Calculated properties

According to r2SCAN+D3(BJ), Cs2GeCl3Br (I4mm, #107) (on the lattice of Cs2SnCl3Br) has an electron effective mass m* of 0.34 m_0.

At the HSE06 level, InGa3Al4As8 (C2, #5) shows an electron effective mass m* of 0.14 m_0.

At the vdW-DF3-opt1 level, YScO4 (Cm) shows an electron effective mass m* of 1.60 m_0.

At the PBEsol level, Cs5AuAs2 (R-3m, #166) shows an electron effective mass m* of 0.45 m_0.

According to r2SCAN, NaLiH2S2 (Pm, #6) has an electron effective mass m* of 0.52 m_0.

At the mTASK level, Sn2ZrPbO6 (P4mm, #99) (at 5 GPa) shows an electron effective mass m* of 0.34 m_0.

At the r2SCAN level, MgZn5Se2Te4 (P3m1, #156) (+2.4% biaxial strain in the (0001) plane, other dimensions held) shows an electron effective mass m* of 0.14 m_0.

According to r2SCAN+rVV10, C14H12N2S4 (P-1, #2) (at 2 GPa) (remark: doubtful) has an electron effective mass m* of 1.87 m_0.

In the lab, Bi2Se3 (R-3m) shows an electron mass of 0.155 m_e. According to PBEsol, Bi2Se3 (R-3, #148) (remark: doubtful) has an electron effective mass m* of 0.31 m_0.

According to r2SCAN+rVV10, SbOBr (P4/nmm, #129) has an electron effective mass m* of 0.36 m_0.

At the r2SCAN level, Cu2ZnSnS4 (I-4) shows an electron effective mass m* of 0.12 m_0.

According to SCC-DFTB+LJ (tight binding), C24H16S2 (P2_1/c, #14) (at 0.5 GPa) (remark: doubtful) has an electron effective mass m* of 5.68 m_0.